Calculated properties

Task: estimate the r²SCAN result for Ca9ReO9 [P4/mmm].
Answer: density 4.38 g/cm³, energy above competing phases 71 meV/atom, cohesive energy 5.71 eV/atom and states at Fermi level 0.04 per eV per atom

Task: estimate the HSE result for TlAuTe2 [P4/mbm].
Answer: volume 33.5 Å³ per atom

Task: estimate the r2SCAN+rVV10 result for Mg18GeSe6S13 [P1].
Answer: bulk modulus 76 GPa

Task: estimate the r2SCAN+rVV10 result for Li4BaSb2 [R-3m].
Answer: bulk modulus 31 GPa

Task: estimate the r²SCAN result for ZrTl [Cmcm].
Answer: formation energy -0.05 eV per atom

Q: What does r²SCAN give for NaCaZrNbO6 [P2_1] (elements: metals)?
A: The energy of the cheapest swap of two unlike atoms is 0.25 eV.

Task: estimate the r²SCAN result for Sc8Pt24B [P6_3mc].
Answer: shear modulus 84 GPa and Young's modulus 222 GPa

Task: estimate the r2SCAN+rVV10 result for a (110) slab of BiO(AsO4) [C2/c].
Answer: semilocal ionisation energy 10.30 eV and semilocal electron affinity 8.84 eV